DFT results

Formula  Space group  Case  Functional  Remark  Result
HfZrO4  Pc  F on O's site, polar orthorhombic phase, Hf and Zr in alternate (001) planes, charge 0, spin 1/2, on the O site with 1 Hf and 2 Zr at a mean 2.11 Å, about C1 symmetry, nucleus: Zr with 7 O at 2.07 to 2.22 Å, 3.33 Å from the atom with the most spin  DFT-HSE06  not checked against measurements  quadrupole coupling eQVzz/h of ⁹¹Zr 13.1 MHz; field-gradient asymmetry η 0.60
H-saturated Si<sub>0.5</sub>Ge<sub>0.5</sub>(100)-(2×1) with one H per dimerized surface atom  -  gain peak (mostly the Ge-H stretch of GeH bonded to Ge and two Si) in the infrared difference spectrum (after less before, reacting groups only, field normal to the surface, 20 cm-1 line width) of the step Si-H* + MoO2Cl2 → Si-MoO2Cl* + HCl, 1.2 nm² cell  r2SCAN+rVV10  not checked against measurements; this method's intensities are noisy on Si and Ge, and weak ones by twofold or more; one random arrangement of the alloy; the product may have lower forms  infrared intensity gained (per cell, as that of one line of the same height) 19 km/mol
amorphous HfO2 with 6.7 OH per nm²  -  (cyclopentadienyl)tris(dimethylamido)hafnium adsorbed on a full inhibitor layer of (dimethylamino)trimethylsilane (bound by SiMe3(NMe2) + H* → SiC3H9* + C2H7N; 2.5 per nm²), less one molecule per cell,, 1.19 nm² cell, gas at 10 Pa  transition-state theory on r2SCAN+rVV10  not checked against measurements; one patch of a glass that a learned potential made; with estimated vibrations  log10 of the equilibrium fractional coverage by the intact molecule, ignoring reactions (250 °C) -5.2
amorphous In-Ga-Zn-O (In:Ga:Zn = 4:2:3)  -  Zn atom (bonded to 4 O; 3.47 Å from the defect) at an O vacancy holding one H (charge -1; as H on metal; the missing O was bonded to 1 In, 1 Ga and 2 Zn; nearest metals Ga at 1.7 Å, Zn at 2.1 Å, In at 2.5 Å, Zn at 2.9 Å and Zn at 3.5 Å)  DFT-r2SCAN  not checked against measurements; a learned potential made the glass; it may ionize in a larger cell; metals trap two of the electrons, and in HSE06 such forms are almost never as stable as charge +1; without the cell's charged background, about 0.2 eV higher per unit of positive charge; with the core hole its sign may differ  initial-state Zn 1s binding-energy shift (relative to its element's mean in the defect-free film) -0.30 eV; initial-state Zn 1s binding-energy shift (relative to the same atom without the defect) -0.05 eV
Ru  P6<sub>3</sub>/mmc  migration of a substitutional Rh impurity atom into a neighboring V_Ru, 2.7 Å jump with fractional vector 1, 1, 0  DFT-r2SCAN  not checked against measurements  energy barrier 2.23 eV
In<sub>2</sub>O<sub>3</sub>:Al (Ia-3, [Al] = 4.8×10²⁰ cm⁻³, 1.56% of In sites)  -  periodic array of neutral dopants, site beside 6 O, at the undoped r2SCAN lattice, site symmetry -3, no spin-orbit coupling  TASK on r2SCAN geometries  not checked against measurements; another form is close in energy, and other methods may prefer it  calculated gap between the doped cell's filled and empty bands (at the sampled k-points) 2.643 eV
gas-phase dissociation GeH2(vinyl)⁺ → GeH2⁺ (as loosely held pieces) + C2H3  -  -  ωB97M-V//ωB97X-D3(BJ)  not checked against measurements  dissociation energy at 0 K 4.15 eV
polar Pca2₁ phase of HfO<sub>2</sub> with 6.25 cat.% La and 6.25 cat.% Ta  -  stress-free, one quasi-random Hf28La2Ta2O64 cell  DFT (LDA)  not checked against measurements  Hill bulk modulus 228 GPa; Hill shear modulus 111 GPa